First-principles data

Calculations on Sr<sub>2</sub>MnSb<sub>2</sub> in Pnma with r2SCAN+rVV10 yield a shortest Mn–Sb bond length of 2.71 Å and a shortest Sr–Sb bond length of 3.15 Å.
With r2SCAN+U+rVV10, we obtain for VClF in C2/m a shortest V–F bond length of 2.08 Å and a shortest V–Cl bond length of 2.47 Å.